Computed values

At the PET-OMat-S (machine-learned potential) level, WRuCoNi (Pmmm) (+3% biaxial strain in the (001) plane, other dimensions held) shows a lowest optical phonon at the zone centre (negative if imaginary) of 70.55 cm⁻¹.
According to r2SCAN+SOC, KNaHgF6 (P312, trigonal) has a volume of 17.8 Å³ per atom.